Simulation summary

According to r2SCAN+rVV10, the added Al atom (originally bonded to 5 F) carrying 2 N2H4 on α-AlF3(01-12) with one added AlF3 unit (1.92 nm² cell) (remark: a state may be metastable) has a Bader charge of the Al atom of 2.60 e, a total net charge on the ligands (Bader) of 0.11 e, a Δz(Al), outward positive of 0.52 Å, a shortest surface bond of the Al atom of 1.74 Å and a number of bonds anchoring the aluminum atom to the surface that remain of 2.